{"formula": "(100)-(2×1) Si0.5Ge0.5 with a single Cl on each dimer atom, after trading 6.5 Cl per nm² for F", "case": "surface area of 1.23 nm² per cell", "xc": "r2SCAN+rVV10", "remark": "a rebuilt layer, which a real surface needn't reach; from a provisional projection; one random arrangement of the alloy", "mean ICOHP for F-Si pairs where the added F binds to 1 Si [eV]": -8.28, "ICOBI_avg (F–Si) for added F with 1 F–Si bonds": 0.66}
{"formula": "HF-adsorbed α-cristobalite SiO2(101) (3.7 molecules/nm² on a surface already bearing 4.9 F/nm²)", "case": "surface area of 1.63 nm² per cell", "xc": "r2SCAN+rVV10", "remark": "a rebuilt layer, which a real surface needn't reach; from a provisional projection", "mean ICOHP for F-Si pairs where the added F binds to 1 Si [eV]": -9.04, "ICOBI_avg (F–Si) for added F with 1 F–Si bonds": 0.67}
{"formula": "F-exchanged Si(111):H (one H per top Si atom) with 2.6 H per nm² converted to F", "case": "surface area of 1.15 nm² per cell", "xc": "r2SCAN+rVV10", "remark": "from a provisional projection", "mean ICOHP for F-Si pairs where the added F binds to 1 Si [eV]": -7.93, "ICOBI_avg (F–Si) for added F with 1 F–Si bonds": 0.65}
{"formula": "originally adsorbate-free β-Si3N4(10-10) with 0.8 × 10¹⁴ N atoms/cm² each replaced by 3 F", "case": "surface area of 1.32 nm² per cell", "xc": "r2SCAN+rVV10", "remark": "a rebuilt layer, which a real surface needn't reach; from a provisional projection", "mean ICOHP for F-Si pairs where the added F binds to 1 Si [eV]": -8.89, "ICOBI_avg (F–Si) for added F with 1 F–Si bonds": 0.67}